α-cristobalite SiO₂(101) with 4.9 single Si-OH groups per nm², etch step (*O)3Si(OH) + HF(g) + HF(g) → (*O)3SiF + HF(g) + H2O(g) (HF replacing OH, with a second HF as the proton's relay), lateral cell area of 1.63 nm² by ωB97M-V//r2SCAN+rVV10 (remark: r2SCAN+rVV10 missed its lab check on barriers) => activation barrier (from the adsorbed state) 1.03 eV
cubic TaN (Fm3̄m, #225), free-standing [111] NW (diameter 0.42 nm), 10-atom Ta₅N₅ repeat unit, axial transport at 300 K by r2SCAN (remark: not checked against measurements; gapped, so only thermal carriers conduct and the value is very unsure) => ballistic conductance 0.000 G₀, ballistic conductance per cross-sectional area 0.000 ×10¹⁵ S/m², ratio to the bulk's ballistic conductance per area 0.000, ratio to the bulk's conductivity (at the same constant relaxation time) 0.000
Ge(100)-(2×1), with one OH and one H on each dimer, and every OH on the same side of the row, band of the torsion of OH bonded to Ge (the lower in wavenumber of 2 such; one mode per cell) at the reacting site after the step O-H* + Hf(NEtMe)4 → O-Hf(NEtMe)3* + HNEtMe, 1.3 nm² cell by PBEsol (remark: not checked against measurements; the product may have lower forms) => infrared intensity (per cell, field normal to the surface) 1.7 km/mol
monoclinic ZrO₂ (P2₁/c, #14), F_O–Sr_Zr, charge 0, spin 1/2, on the O site with 3 Zr at a mean 2.09 Å, about C1 symmetry, nucleus: Zr with 7 O at 2.05 to 2.25 Å, 3.12 Å from the atom with the most spin by HSE06 (remark: this charge is never the stable one) => quadrupole coupling eQVzz/h of ⁹¹Zr -22.7 MHz, field-gradient asymmetry η 0.37, net spin on the atom (in its Voronoi cell) -0.004 electrons, net s spin on the atom (in its PAW sphere) -0.001 electrons, net d spin on the atom (in its PAW sphere) -0.003 electrons
Ru(0001) with 1 ML of H in fcc sites, intact adsorbed benzaldehyde, surface coverage 0.99 nm⁻² by r2SCAN on r2SCAN+rVV10 geometries => work function with the adsorbate 4.81 eV
4H-SiC (P6₃mc, #186), Rhᵢ, 4H polytype, charge 0, spin 1/2, about C1 symmetry, nucleus: C with 3 Si at 1.77 to 1.97 Å and 1 Rh at 1.96 Å, with the most spin by HSE06 => principal ¹³C hyperfine value (smallest in size) 16.3 MHz, principal ¹³C hyperfine value (middle in size) 17.0 MHz, principal ¹³C hyperfine value (largest in size) 134 MHz, core-polarization part of the isotropic ¹³C hyperfine coupling -45.6 MHz
the reaction SiCl4* → SiCl3* + Cl* on Ni-terminated δ-Ni2Si(100) (axes b < a < c) precovered with 22.9 Ni per nm², 1.05 nm² cell by harmonic transition-state theory on optB88-vdW//rev-vdW-DF2 (remark: the same calculation in rev-vdW-DF2 missed its lab check on clean surfaces' barriers; the saddle is mainly another motion than the bond's breaking; may be too fast, as any rise to the separated fragments isn't counted; further bonds break past the saddle) => log10 of the forward rate constant in s⁻¹ (200 °C) 11.3, log10 of the forward rate constant in s⁻¹ (300 °C) 11.5, log10 of the forward rate constant in s⁻¹ (400 °C) 11.7, log10 of the reaction probability per collision from the gas (300 °C) 0.0
P vacancy near the interface between HfO₂ and In-terminated InP(001), 2.0 Å into the InP from interface 2, the lower cation-terminated (001) face of InP against HfO2, at a site bonded to 4 In by TASK (remark: one site in one model; one charge is only metastable; the defect moves or rebonds away from this site; includes a wider rearrangement of the stack; not converged with the cell's size; the same calculation in HSE06 missed its lab check) => transition level above valence band of InP (-3/-4) 2.22 eV
H-transfer step from adsorbed CHCCHCHCCH₂C to the Ir(100) surface, CHCCHCHCCH₂C* → CCH₂CCHCHCC* + H* by harmonic transition-state theory on optB88-vdW//rev-vdW-DF2 (remark: the same calculation in rev-vdW-DF2 missed its lab check on barriers) => log10 of the forward rate constant in s⁻¹ (200 °C) 3.4, log10 of the forward rate constant in s⁻¹ (300 °C) 5.1, log10 of the forward rate constant in s⁻¹ (400 °C) 6.4, log10 of the backward rate constant in s⁻¹ (300 °C, per site at unit coverages) 6.9
*SiHF₂ → *SiHF + *F on Mo₅Si₃(110) (Si-terminated) by harmonic transition-state theory on RPBE//rev-vdW-DF2 => log10 of the forward rate constant in s⁻¹ (200 °C) 1.5, log10 of the forward rate constant in s⁻¹ (300 °C) 3.5, log10 of the forward rate constant in s⁻¹ (400 °C) 4.9, log10 of the backward rate constant in s⁻¹ (300 °C, per site at unit coverages) 8.4
a-Ga-Zn-O (cation ratio Ga:Zn = 5:1), O atom (of a hydroxyl; neighbours Ga at 1.92 Å (which has 5 O), Ga at 1.95 Å (4 O); H at 0.989 Å; 0.99 Å from the defect) at interstitial H (charge +1; as a hydroxyl; nearest metals Ga at 2.4 Å, Ga at 2.4 Å, Ga at 2.4 Å, Ga at 2.5 Å and Ga at 2.9 Å) by r2SCAN with half a core hole (remark: such values missed their lab check; a learned potential made the glass) => shift of the onset of the O K-edge absorption (relative to the same atom without the defect) 1.94 eV, shift of the centroid of the O K-edge absorption (relative to the same atom without the defect) 1.10 eV
C_Si with added H near the interface of SiO₂ on the 4H polytype of SiC, (112̄0) face, 0.9 Å on the 4H-SiC side of interface 1 by r2SCAN (remark: one site in one model; shallow levels aren't counted) => stable charge with the Fermi level at the VBM of 4H-SiC 1 e, stable charge with the Fermi level at the CBM of 4H-SiC -1 e